hybrid DFT (HSE06) run on rutile tin dioxide [P4_2/mnm], palladium-for-tin substitution (PdSn) (remark: further charges may be stable) finished: (+/0) CTL above the VBM = 0.19 eV, (+/0) CTL below the CBM = 2.65 eV, (0/-) CTL above the VBM = 2.84 eV, (0/-) CTL below the CBM = 0.00 eV
r2SCAN with HSE06 band edges run on calcium indium sulfide [Cccm], indium self-interstitial (In_{i}) (remark: further charges may be stable) finished: number of singly occupied orbitals in the +3 charge state = 0.00, number of singly occupied orbitals in the +2 charge state = 1, number of singly occupied orbitals in the +1 charge state = 0.00
r2SCAN+rVV10 with HSE06 band edges run on In2Se2S [I41md], Ho on In's site, in the growth that favours it most finished: formation energy ΔEf with the Fermi level at the center of the bandgap = 1.55 eV
DFT (r2SCAN) run on YMnRuGe2 [I-4m2], (101) surface, ending in Y over Ru finished: WF = 2.85 eV
DFT (r2SCAN) run on ordered GaSb0.125As0.875 [F-43m], small electron polaron (remark: no self-trapped carrier was found) finished: trapping energy E_trap = 0.00 eV
DFT (r2SCAN) run on (13-3)-oriented MgZn2O3 surface [Cc], outermost layer MgZn2O3, subsurface MgZn2O3, from the bulk band edges finished: valence band maximum below the vacuum level = 5.98 eV
hybrid DFT (HSE06) run on ScSiSe3 [R-3], Br on Se's site finished: (+/0) CTL above the VBM = 1.92 eV, (+/0) CTL below the CBM = 0.11 eV
DFT (r2SCAN) run on Gd3Y13O24 [C2], (110) surface, ending in O over YO, from the bulk band edges finished: electron affinity χ = 0.73 eV
r2SCAN with HSE06 band edges run on Cu2CdSiSe4 [Pmn21], N on Se's site, site 2a at 0 0.29 0.16 (remark: further charges may be stable) finished: (0/-) CTL above the VBM = 0.39 eV, (0/-) CTL below the CBM = 1.18 eV
DFT (r2SCAN) run on Ca2CuF8 [C2/m], (110) surface, ending in F over F and Cu and, on the other side, ending in F over Ca (remark: The electron affinity lies outside the usual range, so it may be wrong) finished: mean E_surf = 0.57 J/m2, mean tensile surface stress averaged over in-plane directions = 0.3 N/m
r2SCAN+rVV10 with HSE06 band edges run on ordered MgTe0.5Se0.5 [Cm], interstitial hydrogen (H_{i}), in the growth regime where the defect forms most readily finished: formation energy ΔEf with the Fermi level at the center of the bandgap = 1.71 eV
r2SCAN+rVV10 with HSE06 band edges run on beta-tin monosulfide [Cmcm], chromium-for-tin substitution (CrSn) (remark: By its imaginary polar vibration the perfect crystal would distort at 0 K, and these numbers are for the undistorted form) finished: number of singly occupied orbitals in the +1 charge state = 3, number of singly occupied orbitals in the 0 charge state = 4
r2SCAN+rVV10 run on ThTe2Br2 [C2/m] finished: Te–Te nearest-neighbor distance = 2.76 angstrom, NN Th–Br separation = 2.93 angstrom
DFT (r2SCAN) run on (101)-oriented ZnMnHfS4 surface [Imma], outermost layer a half-occupied layer of Mn, subsurface Zn finished: surface formation energy = 0.47 J/m2
DFT (r2SCAN) run on (102)-oriented zinc titanium nitride surface [I-42d], outermost layer ZnTiN2, subsurface ZnTiN2, from the bulk band edges finished: valence band maximum below the vacuum level = 4.78 eV
r2SCAN with HSE06 band edges run on ZnBeSe2 [I-42d], beryllium self-interstitial (Be_{i}), in the growth regime where the defect forms most readily (remark: further charges may be stable) finished: formation energy ΔEf with the Fermi level at the center of the bandgap = 3.00 eV
DFT (r2SCAN) run on SrPdIn2 [Cmcm], aluminum dissolved at low concentration (remark: it replaces In) finished: heat of solution ΔH_sol at the solubility limit = 0.50 eV, solute misfit volume = -3.1 Å³ per solute atom
r2SCAN+U run on (130)-oriented CaFe5O7 surface [Cmcm], outermost layer CaO (out of CaO3), subsurface 2 O, 2 Fe, 2 O (out of CaO3), 2 Fe, 2 O, 2 Fe, 2 O, 2 Fe, CaO3, 2 Fe, 2 O, 2 O, 2 Fe, CaO3 and 2 Fe finished: computed energy gap at the surface = 1.19 eV
hybrid DFT (HSE06) run on Sr6YGa(BO3)6 [R-3], (11-20) surface, ending in SrO over Sr, from the bulk band edges finished: electron affinity χ = -1.39 eV
r2SCAN+rVV10 run on CdSe0.932O0.068 [P63mc], random alloy finished: V/N = 27.3 A^3/atom
DFT (r2SCAN) run on BaY2S3 [P-3m1], (10-10) surface, ending in S (out of YS) over Y (out of YS) and BaS finished: Δz of surface S (positive away from the slab center) = -0.11 angstrom
r2SCAN+rVV10 with HSE06 band edges run on ReI3 [P21/m], Te on I's site, site 4f at 0.15 0.59 0.98 finished: (+/0) CTL above the VBM = 0.11 eV, (+/0) CTL below the CBM = 1.22 eV, (0/-) CTL above the VBM = 1.01 eV, (0/-) CTL below the CBM = 0.32 eV
DFT (r2SCAN) run on (110)-oriented Ca6In2O surface [Fm-3m], outermost layer 2 Ca, subsurface 2 Ca and, on the other side, outermost layer Ca2In2O, subsurface 2 Ca finished: mean E_surf = 0.80 J/m2, mean tensile surface stress averaged over in-plane directions = 0.3 N/m
r2SCAN+rVV10 with HSE06 band edges run on MgBe2Te3 [Cc], iodine-for-tellurium substitution (ITe), 4a site at (0.36, 0.4, 0.1) finished: number of singly occupied orbitals in the +1 charge state = 0.00, number of singly occupied orbitals in the 0 charge state = 1, number of singly occupied orbitals in the -1 charge state = 0.00